## rhombohedral YOF, Li incorporated on the Y sublattice
HSE06 results
remark: this charge state isn't settled
nearest-neighbour Li–F distance, charge state +1: 1.96 Å
off-center displacement of Li (charge state +1): 0.80 Å
nearest-neighbour Li–O distance, charge state 0: 1.95 Å
off-center displacement of Li (charge state 0): 0.47 Å